* GaSb (gallium antimonide) (F-43m), under a constant hydrostatic tension of 2 GPa, in tension along [111], other stresses relaxed, stress and strain counted from the hydrostatic state: PBEsol true stress at 15% tensile strain 7.48 GPa, true stress at 16.2% tensile strain 7.37 GPa, true stress at 17.5% tensile strain 7.06 GPa
* PtAl2 (Fm-3m), fluorite-type structure, under a constant hydrostatic tension of 2 GPa, in tension along [111], other stresses relaxed, stress and strain counted from the hydrostatic state: r²SCAN true stress at 1% tensile strain 1.33 GPa, true stress at 2.5% tensile strain 3.10 GPa, true stress at 5% tensile strain 6.06 GPa, true stress at 7.5% tensile strain 8.70 GPa, true stress at 10% tensile strain 10.8 GPa, true stress at 12.5% tensile strain 12.2 GPa
* ZnO (zinc oxide) (P63mc), wurtzite structure, under a constant hydrostatic pressure of 4 GPa, in tension along [2-1-10], other stresses relaxed, stress and strain counted from the hydrostatic state: r²SCAN true stress at 15% tensile strain 12.7 GPa, true stress at 15.4% tensile strain 12.8 GPa, true stress at 15.8% tensile strain 12.9 GPa, true stress at 17.5% tensile strain 12.5 GPa
* GeTe (R3m), polar rhombohedral structure, in uniaxial strain normal to (10-10), lateral lattice held: r²SCAN true stress at 1.2% tensile strain 0.97 GPa, true stress at 2.1% tensile strain 1.54 GPa, true stress at 2.6% tensile strain 1.77 GPa, true stress at 3% tensile strain 1.98 GPa, true stress at 3.4% tensile strain 1.94 GPa, true stress at 3.8% tensile strain 1.81 GPa
* NiAl (Pm-3m), in tension along [221], other stresses relaxed: PBEsol (remark: past the first instability in r2SCAN) true stress at 25% tensile strain 22.2 GPa
* GaN (gallium nitride) (P63mc), ordered alloy formed by replacing 1 out of every 8 Ga atoms with Mg, wurtzite structure, neutral Ga7MgN8 cell of symmetry P3m1, in tension along [0001], other stresses relaxed: RPBE true stress at 1% tensile strain 2.46 GPa, true stress at 2.5% tensile strain 6.23 GPa, true stress at 5% tensile strain 12.4 GPa, true stress at 7.5% tensile strain 18.2 GPa, true stress at 10% tensile strain 22.7 GPa, true stress at 12.5% tensile strain 24.7 GPa
* NbAl3 (niobium trialuminide) (I4/mmm), D022 structure, under a constant hydrostatic pressure of 4 GPa, in tension along [001], other stresses relaxed, stress and strain counted from the hydrostatic state: r²SCAN (remark: past the first instability in r2SCAN) true stress at 17.5% tensile strain 33.9 GPa, true stress at 20% tensile strain 35.6 GPa, true stress at 22.5% tensile strain 36.6 GPa, true stress at 25% tensile strain 37.1 GPa, true stress at 27.5% tensile strain 37.1 GPa, true stress at 30% tensile strain 36.6 GPa
* ZnTe (zinc telluride) (F-43m), in tension along [111], other stresses relaxed: PBEsol true stress at 1% tensile strain 0.81 GPa, true stress at 2.5% tensile strain 1.97 GPa, true stress at 5% tensile strain 3.85 GPa, true stress at 7.5% tensile strain 5.55 GPa, true stress at 10% tensile strain 6.98 GPa, true stress at 12.5% tensile strain 8.01 GPa
* W5Si3 (pentatungsten trisilicide) (I4/mcm), W5Si3-type structure, in tension along [001], other stresses relaxed: RPBE (remark: past the first instability in r2SCAN) true stress at 22.5% tensile strain 26.5 GPa, true stress at 25% tensile strain 27.3 GPa, true stress at 27.5% tensile strain 27.9 GPa, true stress at 30% tensile strain 28.5 GPa, true stress at 32.5% tensile strain 29.1 GPa, true stress at 35% tensile strain 29.5 GPa
* W (tungsten) (Im-3m), ordered alloy formed by replacing 1 out of every 16 W atoms with Ni, neutral W15Ni cell of symmetry Pm-3m, in tension along [100], other stresses relaxed: RPBE true stress at 1% tensile strain 3.18 GPa, true stress at 2.5% tensile strain 7.56 GPa, true stress at 5% tensile strain 13.8 GPa, true stress at 7.5% tensile strain 18.7 GPa, true stress at 10% tensile strain 21.2 GPa, true stress at 12.5% tensile strain 22.0 GPa
* CoAl (cobalt aluminide) (Pm-3m), in tension along [100], other stresses relaxed: RPBE true stress at 1% tensile strain 1.71 GPa, true stress at 2.5% tensile strain 3.84 GPa, true stress at 5% tensile strain 6.78 GPa, true stress at 7.5% tensile strain 9.26 GPa, true stress at 10% tensile strain 11.4 GPa, true stress at 12.5% tensile strain 12.8 GPa
* Ag (Fm-3m), in tension along [100], other stresses relaxed: RPBE (remark: past the first instability in r2SCAN) true stress at 27.5% tensile strain 9.89 GPa, true stress at 30% tensile strain 10.1 GPa, true stress at 32.5% tensile strain 10.2 GPa, true stress at 35% tensile strain 10.1 GPa, true stress at 37.5% tensile strain 9.99 GPa
* CdSe (cadmium selenide) (F-43m), in tension along [110], other stresses relaxed: RPBE true stress at 1% tensile strain 0.41 GPa, true stress at 2.5% tensile strain 1.00 GPa, true stress at 5% tensile strain 1.92 GPa, true stress at 7.5% tensile strain 2.74 GPa, true stress at 10% tensile strain 3.46 GPa, true stress at 12.5% tensile strain 4.06 GPa
* CdS (cadmium sulfide) (P63mc), wurtzite structure, in tension along [0001], other stresses relaxed: r²SCAN true stress at 15% tensile strain 10.3 GPa, true stress at 16.9% tensile strain 10.7 GPa, true stress at 17.5% tensile strain 10.7 GPa, true stress at 18.1% tensile strain 10.6 GPa, true stress at 18.8% tensile strain 10.3 GPa, true stress at 20% tensile strain 9.29 GPa
* Al3Sc (scandium trialuminide) (Pm-3m), L12 structure, under a constant hydrostatic pressure of 8 GPa, in tension along [100], other stresses relaxed, stress and strain counted from the hydrostatic state: r²SCAN true stress at 1% tensile strain 2.29 GPa, true stress at 2.5% tensile strain 5.57 GPa, true stress at 5% tensile strain 10.5 GPa, true stress at 7.5% tensile strain 14.7 GPa, true stress at 10% tensile strain 18.0 GPa, true stress at 12.5% tensile strain 20.1 GPa
* HfS2 (hafnium disulfide) (P-3m1), 1T polytype, in tension along [2-1-10], other stresses relaxed: optB88-vdW true stress at 1% tensile strain 1.30 GPa, true stress at 2.5% tensile strain 3.14 GPa, true stress at 5% tensile strain 5.87 GPa, true stress at 7.5% tensile strain 8.33 GPa, true stress at 10% tensile strain 10.5 GPa, true stress at 12.5% tensile strain 12.4 GPa
* TaAl3 (tantalum trialuminide) (I4/mmm), D022 structure, in tension along [100], other stresses relaxed: RPBE true stress at 1% tensile strain 2.00 GPa, true stress at 2.5% tensile strain 4.91 GPa, true stress at 5% tensile strain 9.48 GPa, true stress at 7.5% tensile strain 13.5 GPa, true stress at 10% tensile strain 16.8 GPa, true stress at 12.5% tensile strain 19.1 GPa
* Sn (I41/amd), white-tin-type structure, in tension along [110], other stresses relaxed: r²SCAN true stress at 15% tensile strain 5.19 GPa
* Mo (molybdenum) (Im-3m), ordered alloy formed by replacing 1 out of every 16 Mo atoms with Ag, neutral Mo15Ag cell of symmetry Pm-3m, in tension along [100], other stresses relaxed: r²SCAN true stress at 1% tensile strain 3.16 GPa, true stress at 2.5% tensile strain 7.52 GPa, true stress at 5% tensile strain 13.8 GPa, true stress at 7.5% tensile strain 18.9 GPa, true stress at 10% tensile strain 22.3 GPa, true stress at 11.2% tensile strain 23.1 GPa
* ZrC (Fm-3m), in tension along [110], other stresses relaxed: PBEsol true stress at 1% tensile strain 3.89 GPa, true stress at 2.5% tensile strain 9.50 GPa, true stress at 5% tensile strain 18.1 GPa, true stress at 7.5% tensile strain 25.7 GPa, true stress at 10% tensile strain 32.3 GPa, true stress at 12.5% tensile strain 37.9 GPa
* InP (F-43m), ordered alloy with Be on 1 of 8 In sites, neutral In7BeP8 cell of symmetry F-43m, in tension along [111], other stresses relaxed: PBEsol true stress at 11.9% tensile strain 9.19 GPa, true stress at 12.5% tensile strain 9.23 GPa, true stress at 13.8% tensile strain 9.57 GPa, true stress at 15% tensile strain 10.0 GPa, true stress at 17.5% tensile strain 10.9 GPa, true stress at 19.2% tensile strain 11.0 GPa
* Cu (copper) (Fm-3m), ordered alloy formed by replacing 1 out of every 16 Cu atoms with As, neutral Cu15As cell of symmetry Im-3m, in tension along [110], other stresses relaxed: RPBE true stress at 1% tensile strain 1.03 GPa, true stress at 2.5% tensile strain 2.23 GPa, true stress at 5% tensile strain 3.48 GPa, true stress at 6.2% tensile strain 3.78 GPa, true stress at 6.9% tensile strain 3.84 GPa, true stress at 7.5% tensile strain 3.90 GPa
* VN (vanadium nitride) (Fm-3m), in tension along [110], other stresses relaxed: PBEsol (remark: in r2SCAN the structure is unstable, or nearly so, even before it's strained) true stress at 15% tensile strain 34.7 GPa, true stress at 17.5% tensile strain 40.4 GPa, true stress at 20% tensile strain 45.5 GPa, true stress at 22.5% tensile strain 49.5 GPa, true stress at 25% tensile strain 52.9 GPa, true stress at 27.5% tensile strain 55.2 GPa
* MoP (molybdenum phosphide) (P-6m2), WC-type structure, in tension along [0001], other stresses relaxed: r²SCAN (remark: past the first instability in r2SCAN) true stress at 17.5% tensile strain 38.9 GPa, true stress at 20% tensile strain 41.1 GPa, true stress at 22.5% tensile strain 42.6 GPa, true stress at 25% tensile strain 44.4 GPa, true stress at 27.5% tensile strain 46.3 GPa, true stress at 30% tensile strain 48.2 GPa
* ZrN (zirconium nitride) (Fm-3m), in tension along [221], other stresses relaxed: r²SCAN true stress at 1% tensile strain 3.39 GPa, true stress at 2.5% tensile strain 8.39 GPa, true stress at 5% tensile strain 16.4 GPa, true stress at 7.5% tensile strain 23.8 GPa, true stress at 10% tensile strain 30.6 GPa, true stress at 12.5% tensile strain 36.6 GPa
* NbN (niobium nitride) (Fm-3m), in tension along [211], other stresses relaxed: PBEsol (remark: in r2SCAN the structure is unstable, or nearly so, even before it's strained) true stress at 15% tensile strain 27.5 GPa, true stress at 17.5% tensile strain 32.7 GPa, true stress at 20% tensile strain 37.1 GPa, true stress at 22.5% tensile strain 40.2 GPa, true stress at 25% tensile strain 41.2 GPa, true stress at 26.2% tensile strain 40.8 GPa
* RuSi (ruthenium monosilicide) (Pm-3m), under a constant hydrostatic pressure of 8 GPa, in tension along [111], other stresses relaxed, stress and strain counted from the hydrostatic state: RPBE true stress at 1% tensile strain 2.11 GPa, true stress at 2.5% tensile strain 5.32 GPa, true stress at 5% tensile strain 10.0 GPa, true stress at 7.5% tensile strain 13.9 GPa
* ZrO2 (zirconia) (Pca21), polar orthorhombic structure, axes b < c < a, in tension along [010], other stresses relaxed: r²SCAN true stress at 1% tensile strain 3.18 GPa, true stress at 2.5% tensile strain 8.09 GPa, true stress at 5% tensile strain 16.4 GPa, true stress at 7.5% tensile strain 24.4 GPa, true stress at 10% tensile strain 31.5 GPa, true stress at 12.5% tensile strain 36.2 GPa
* AlSb (aluminum antimonide) (F-43m), in tension along [100], other stresses relaxed: RPBE true stress at 1% tensile strain 0.56 GPa, true stress at 2.5% tensile strain 1.40 GPa, true stress at 5% tensile strain 2.87 GPa, true stress at 7.5% tensile strain 4.39 GPa, true stress at 10% tensile strain 5.91 GPa, true stress at 12.5% tensile strain 7.42 GPa
* WC (tungsten carbide) (P-6m2), WC-type structure, under a constant hydrostatic tension of 2 GPa, in tension along [2-1-10], other stresses relaxed, stress and strain counted from the hydrostatic state: PBEsol true stress at 15% tensile strain 57.4 GPa, true stress at 17.5% tensile strain 61.5 GPa, true stress at 20% tensile strain 64.3 GPa, true stress at 22.5% tensile strain 65.5 GPa, true stress at 25% tensile strain 65.5 GPa, true stress at 27.5% tensile strain 64.9 GPa
* CoSi (cobalt monosilicide) (P213), B20 structure, in tension along [100], other stresses relaxed: RPBE true stress at 15% tensile strain 18.4 GPa, true stress at 17.5% tensile strain 19.5 GPa, true stress at 20% tensile strain 20.5 GPa, true stress at 22.5% tensile strain 21.1 GPa, true stress at 25% tensile strain 21.3 GPa, true stress at 27.5% tensile strain 21.1 GPa
* Ru (ruthenium) (P63/mmc), ordered alloy formed by replacing 1 out of every 16 Ru atoms with Ti, neutral Ru15Ti cell of symmetry P-6m2, in tension along [0001], other stresses relaxed: RPBE true stress at 1% tensile strain 4.67 GPa, true stress at 2.5% tensile strain 11.1 GPa, true stress at 5% tensile strain 20.3 GPa, true stress at 7.5% tensile strain 27.8 GPa, true stress at 10% tensile strain 32.1 GPa, true stress at 12.5% tensile strain 32.7 GPa